Q: What does ωB97X-D3(BJ) give for gaseous ZrCl2(NEt2) (name: dichloro(diethylamido)zirconium)?
A: The shortest Zr-Cl distance (center to ligand) is 2.358 Å, the longest Zr-Cl distance (center to ligand) is 2.372 Å, the Zr-N distance is 1.993 Å, the Cl-Zr-Cl angle is 121 degrees, the smallest Cl-Zr-N angle is 118 degrees and the largest Cl-Zr-N angle is 120 degrees.